DFT results

- a-In-Ga-O (In:Ga = 3:1) containing an O_i defect, where at net charge 0 the defect is a peroxide dumbbell, its two O ends bound to In at 2.12/2.24 Å and 2.20/2.28 Å respectively: r2SCAN (remark: a learned potential made the glass; not checked against measurements, and a related check on crystals missed; a single hole may be bound too weakly; one site in one model) transition level below conduction band (0/-1) 0.22 eV, transition level below conduction band (-1/-2) 0.55 eV, transition level above valence band (0/-1) 1.08 eV, transition level above valence band (-1/-2) 0.74 eV
- Pt(111) with 0.9 Br per nm² on its terrace, etch step *PtBr + *Br → PtBr2(g) (the Pt is an adatom, and takes Br from the terrace), 1.07 nm² cell: rev-vdW-DF2//r2SCAN+rVV10 (remark: not checked against measurements; a higher saddle may lie on the way; its electronic state is in doubt; the open-shell product is less sure) overall barrier (largest rise from any state to a later one, desorption included) 3.55 eV
- clean TiN (100) facet, reaction Ru(EtCp)(dmpd) → Ru(dmpd)* + EtCp* (Ru(EtCp)(dmpd) = (2,4-dimethylpentadienyl)(ethylcyclopentadienyl)ruthenium) at a full inhibitor layer of acetic acid (bound by AcOH → C2H3O2* + ½ H2; 5.6 per nm²), surface cell area 1.78 nm²: optB88-vdW//r2SCAN+rVV10 (remark: not checked against measurements; a surface atom is drawn up, over an unknown barrier; from a constrained structure, not a true saddle; its electronic state is in doubt) transition-state energy (relative to the separated reactants) 5.91 eV, activation barrier (from the adsorbed state) 6.66 eV, shift of the transition-state energy by the inhibitor (inhibited less uninhibited surface, each at its best site) 5.72 eV
- clean (001) face of TiSi₂ in the C54 structure, surface Ti atom (bonded to 8 Si, and to N of the adsorbate; 0.2 Å above the adsorbate-free surface's top heavy atom; one of 2 alike) beside intact adsorbed SiH2(NEt2)2, adsorption density 0.64 nm⁻²: r2SCAN ΔSCF on r2SCAN+rVV10 geometries (remark: its lab check passed, but had no case like this; the thin slab distorts; the surface is metastable, as it has a lower form; partly dissociated, with a bond stretched by over 18%; its calibration, in a metal, may not carry over) core-level Ti 2p3/2 binding energy (from the Fermi level, calibrated to one measured line) 454.14 eV
- CuAu-ordered Ga₀.₅Al₀.₅As, Ga-site Rh, ordered alloy: r2SCAN with HSE06 band edges (remark: such peaks were too low in GaN) emission peak if radiative (hole capture at charge -1) 0.81 eV
- complex formation step NH₃ + [Bi(H₂O)₈]³⁺ ⇌ [Bi(NH₃)(H₂O)₇]³⁺ + H₂O in aqueous medium: LC-ωPBE-D3(BJ)/SMD//B3LYP-D4 with no outer waters (remark: the same calculation in ωB97M-V/SMD missed its lab check; the method's mean absolute error on like measurements is 8.8 log units) log10 of the binding constant at 25 °C 5.4
- gas-phase reaction Al(C2H5)2(CH3O) → AlH(C2H5)(CH3O) + C2H4: rev-vdW-DF2//PBE0-D3(BJ) (remark: the same calculation in ωB97M-V missed its lab check on main-group barriers) activation enthalpy at 298 K (one step) 127.0 kJ/mol
- D022 Al₃Ta [I4/mmm], r2SCAN-optimized geometry: LAK + Boltzmann transport with a constant relaxation time (remark: the same calculation in r2SCAN missed its lab check on Hall coefficients for a constant mean free path; the mean Hall coefficient's sign depends on the scattering that is assumed) ordinary weak-field Hall coefficient at 295 K (negative if electron-like) (field along a) -48.3 ×10⁻¹⁰ m³/C, ordinary weak-field Hall coefficient at 295 K (negative if electron-like) (field along c) 29.0 ×10⁻¹⁰ m³/C, ordinary weak-field Hall coefficient at 295 K (negative if electron-like) (averaged over directions) -22.5 ×10⁻¹⁰ m³/C
- amorphous SiO₂ with 4.1 OH/nm², band of the rock of CH2 bonded to C and N (mixed with the rock of CH3 bonded to C; 2 modes per cell) at the reacting site after the step O-H* + O-Hf(NEtMe)3* → (O)2Hf(NEtMe)2* + HNEtMe (earlier: Hf(NEtMe)4 binds at O-H and loses NEtMe as HNEtMe), 1.5 nm² surface cell: rev-vdW-DF2 (remark: not checked against measurements; one small patch, and a learned potential made the glass; the product may have lower forms) infrared intensity (per cell, field normal to the surface) 2.0 km/mol
- bare Ru(0001), reaction Ru(dmbd)(CO)3 → Ru(dmbd)(CO)2* + CO* (Ru(dmbd)(CO)3 = tricarbonyl(2,3-dimethylbutadiene)ruthenium) at a full inhibitor layer of pyridine (bound by pyridine → pyridine*; 2.5 per nm²), 1.57 nm² cell, gas at 10 Pa: transition-state theory on r2SCAN+rVV10 (remark: not checked against measurements; from a constrained structure, not a true saddle; other bonds change too; the inhibitors move aside, over an unknown barrier; the rate leaves out the wait in a deeper state, so may be far too fast; the top may be a constrained point on the way into the layer; with estimated vibrations) log10 of the net rate per site in s⁻¹, ignoring competing reactions (150 °C) -17.6, log10 of the net rate per site in s⁻¹, ignoring competing reactions (250 °C) -14.8, log10 of the net rate per site in s⁻¹, ignoring competing reactions (350 °C) -12.8
- an O vacancy with added 2 H near the interface of amorphous SiO2 on amorphous InGaZnO4 (model 2), 1.7 Å into the amorphous SiO2 from interface 1: HISS (remark: one site in one model; one charge is only metastable; the passivant doesn't stay bonded at the defect; includes a wider rearrangement of the stack; an unsure charge correction; its depth differs with its charge; the same calculation in HSE06 missed its lab check) transition level above valence band of amorphous InGaZnO4 (+4/+3) 5.57 eV
- *AlH₃Cl + *CoCl → *AlH₂Cl + *CoHCl on the mixed Al/Co-terminated CoAl(110) surface: harmonic transition-state theory on optB88-vdW//rev-vdW-DF2 (remark: the same calculation in rev-vdW-DF2 missed its lab check on barriers; the program warned about an electronic state) log10 of the forward rate constant in s⁻¹ (200 °C, per site at unit coverages) -1.5, log10 of the forward rate constant in s⁻¹ (300 °C, per site at unit coverages) 1.0, log10 of the forward rate constant in s⁻¹ (400 °C, per site at unit coverages) 2.9, log10 of the backward rate constant in s⁻¹ (300 °C, per site at unit coverages) -3.6
- hydrolytic Si–O scission aided by H₂SO₄(aq) in the Si(CH₃)₃-OSiH₃ cluster representing a low-k SiCOH dielectric, extra explicit H2O: 3, etchant: 1 mol/L, preassociated, mechanism: associative: PBE0-D3(BJ)/SMD//B3LYP-D4 (remark: this method missed its lab check) Gibbs energy of the reactant complex relative to the separated reactants (25 °C) 23.9 kJ/mol, Gibbs energy of the first transition state relative to the separated reactants (Si-O forms and H transfer, 25 °C) 95.3 kJ/mol, Gibbs energy of the intermediate relative to the separated reactants (adduct, 25 °C) 89.9 kJ/mol, Gibbs energy of the second transition state relative to the separated reactants (Si-O breaks and H transfer, 25 °C) 90.9 kJ/mol, Gibbs energy of the product complex relative to the separated reactants (25 °C) 30.2 kJ/mol
- amorphous InGaZnO₄ with a low mass density of 5.53 g cm⁻³, O atom (bonded to 2 In, 1 Ga and 1 Zn at 1.92 to 2.31 Å), defect-free quenched configuration #2: HSE06 on r2SCAN geometries (remark: such values missed their lab check; a learned potential made the glass) quadrupole coupling C_Q of ¹⁷O 4.23 MHz
- intermediate IM2 in the attack of H₃PO₄ on Ga(OH)₂(H₂O)-AsH₂ (a molecular model of GaAs) leading to Ga–As cleavage in water, 2 further explicit waters, etchant at 1 mol/L, a path on which the metal first binds the new group; at this point: with the bond whole and a new group other than water on the metal: B3LYP-D4/C-PCM Ga-As distance (bond to the leaving group) 2.466 Å
- the reaction MoO2Br2* → MoO2Br* + Br* on Mo(110) precovered with 10.7 O per nm², 1.12 nm² cell: harmonic transition-state theory on rev-vdW-DF2 (remark: this method missed its lab check on clean surfaces' barriers; the layer rearranges into a higher form than its reference, and a lower one may exist; the layer has a lower arrangement that the search missed; the barrier may be too high, as the path starts above the reactants' lowest state) log10 of the backward rate constant in s⁻¹ (300 °C, per site at unit coverages) 1.5
- interstitial H near the pseudomorphic Al₀.₂₅Ga₀.₇₅As/GaAs(001) interface, 5.6 Å into the Al0.25Ga0.75As from interface 1, bonded to 1 As + 1 Ga at charge +1, bonded to 1 Al at charge -1: HSE06 (remark: one site in one model) net spin moment (charge state 0) 1 μB, length of the H atom's shortest bond, to Ga (charge state 0) 1.672 Å, intrinsic atomic orbital (IAO) charge of the H atom (charge state 0) -0.07 e, largest Hirshfeld spin of one atom, on As (charge state 0) 0.32 μB
- process e⁻ + InCl(OH₂) → In(OH₂)⁻ + Cl (DEA, gas phase, product anion as loosely associated fragments): PBE0-D3(BJ)//ωB97X-D3(BJ) (remark: not checked against measurements) thermochemical threshold energy at 0 K 3.98 eV
- organosilica glass (SiCOH) with Si:CH3 = 3:2 (model composition Si₂₇C₁₈O₄₅H₅₄), one Ar atom, most favorable site in one cell, center to nearest glass atom 3.14 Å before insertion, shortest contact after insertion 3.19 Å for Ar–H, no thermal motion: r2SCAN+rVV10 (remark: the glass is a bond-switching model) harmonic wavenumber of the guest with the glass held still (highest mode) 70 cm-1, harmonic wavenumber of the guest with the glass held still (2nd highest mode) 60 cm-1, harmonic wavenumber of the guest with the glass held still (3rd highest mode) 30 cm-1
- monoclinic HfO₂ [P2₁/c], Ta interstitial defect, spin-polarized, total moment 1 μB at charge state -2 and 0 μB at charge state -3: HISS (remark: one charge is never the lowest (negative U); such values missed their lab check) relaxation energy (charge -2, from the geometry of charge -3) 0.74 eV, Huang Rhys factor (charge -2, from the geometry of charge -3) 32, effective phonon energy (charge -2, along the -2/-3 configuration coordinate) 16 meV, relaxation energy (charge -3, from the geometry of charge -2) 0.99 eV, Huang Rhys factor (charge -3, from the geometry of charge -2) 45, effective phonon energy (charge -3, along the -2/-3 configuration coordinate) 17 meV
- elementary step CoH(PF₃)₃* + * → CoH(PF₃)₂* + PF₃* on Si-terminated CoSi₂(111): optB88-vdW//rev-vdW-DF2 (remark: this method puts whole depositions too far uphill) reaction energy (each species adsorbed separately) -0.73 eV
- MoBr₃ on Si-terminated Mo₃Si(110): r2SCAN+rVV10//rev-vdW-DF2 (remark: the same calculation in rev-vdW-DF2 missed its lab check) adsorption energy (negative if bound) -4.30 eV, formation energy (against Mo(s), HBr(g) and H2(g)) -3.86 eV
- NiSb2 [Pnnm], r2SCAN structure, axes c < a < b: r2SCAN ballistic conductance per area (across the (001) plane) 0.533 ×10¹⁵ S/m², ballistic conductance per area (across the (100) plane) 0.496 ×10¹⁵ S/m², ballistic conductance per area (across the (010) plane) 0.459 ×10¹⁵ S/m², ballistic conductance per area (across the (110) plane) 0.493 ×10¹⁵ S/m², ballistic conductance per area (across the (101) plane) 0.541 ×10¹⁵ S/m², ballistic conductance per area (across the (011) plane) 0.516 ×10¹⁵ S/m²
- gaseous TaMeCl2, name: dichloro(methyl)tantalum: binary-encounter-Bethe (BEB) theory on Hartree-Fock orbitals with an ωB97M-V threshold (remark: not checked against measurements; Hartree-Fock's electronic state may differ from DFT's; a ground state's spin is unsure) peak total electron-impact ionization cross section 13.9 Å², electron energy at the peak of the ionization cross section 70 eV
- (0001) facet of LaF₃, reaction La(C2H5)2* + F* → La vacancy + LaF(C2H5)2(g) at a top La atom (originally bonded to 9 F), 1.33 nm² supercell: RPBE//r2SCAN+rVV10 (remark: not checked against measurements; a state may be metastable) desorption energy of the etch product 1.96 eV
- Ab Bc-stacked BN bilayer at 0° twist, out-of-plane pressure of 1 GPa, stacking labeled bottom to top, anions in uppercase: rev-vdW-DF2 with spin-orbit coupling (remark: not checked against measurements) valence band maximum relative to the vacuum above (at K) -5.883 eV, share of the valence band maximum on layer 1 from the bottom 100 %, share of the valence band maximum on layer 2 from the bottom 0.00 %, conduction band minimum relative to the vacuum above (at M) -1.462 eV, share of the conduction band minimum on layer 1 from the bottom 35 %, share of the conduction band minimum on layer 2 from the bottom 65 %
- HI adsorbed on bare anatase TiO2(101), coverage 0.86 per nm², reacted: split into I (on Ti) and H (on O), 1 I-H bond opened: r2SCAN+rVV10 (remark: not checked against measurements; other products may be lower) reactive adsorption energy from the gas (negative if exothermic) -1.09 eV
- MoNBr₂* on the Mo/N-terminated β-Mo₂N(001) surface: rev-vdW-DF2 (remark: some starts fell apart, so it may be short-lived) shortest bond from adsorbate Mo to surface Mo 2.73 Å, shortest bond from adsorbate Br to surface Mo 2.67 Å, shortest bond from adsorbate N to surface Mo 2.05 Å, Mo-Br bond length within the adsorbate 2.55 Å, Mo-N bond length within the adsorbate 1.72 Å
- iridium (111) surface with adsorbed AlF, supercell area of 1.03 nm²: optB88-vdW//rev-vdW-DF2 (remark: not checked against measurements) mean adsorption energy per adsorbate (negative if bound) (14.5 per nm²) -2.99 eV, mean adsorption energy per adsorbate (negative if bound) (15.5 per nm²) -2.81 eV
- unsupported (001) nanosheet comprising 6 cationic layers of orthorhombic Pca21-ZrO₂, polar axis along c, N substituted for O on the positive face and F for O on the negative face, 1 of each per 27 Å² cell: r2SCAN+rVV10 (remark: not checked against measurements) mean bond length of O bound to 2 cations (at the polarization's positive face) 1.98 Å, mean Bader charge of O bound to 2 cations (at the polarization's positive face) -1.22 e, mean bond length of O bound to 4 cations (at the polarization's positive face) 2.21 Å, mean Bader charge of O bound to 4 cations (at the polarization's positive face) -1.38 e
- initially bare Cu(111), after adsorbing 6.1 Cl per nm², 0.66 nm² cell: r2SCAN+rVV10 (remark: from a provisional projection) mean Cl-Cu ICOHP (added Cl bonded to 3 Cu, in an fcc hollow) -1.23 eV, mean Cl-Cu bond order ICOBI (added Cl bonded to 3 Cu, in an fcc hollow) 0.17
- substitutional In on the Si site with added H near the SiO₂/Si(001) interface, 3.6 angstroms inside the silicon from interface 1: r2SCAN (remark: one site in one model; not checked against measurements) binding energy (positive if bound) relative to interstitial H 7.1 Å into the Si (Fermi level at the VBM of Si) 1.06 eV, binding energy (positive if bound) relative to interstitial H 7.1 Å into the Si (Fermi level at mid-gap of Si) 1.19 eV, binding energy (positive if bound) relative to interstitial H 7.1 Å into the Si (Fermi level at the CBM of Si) 0.83 eV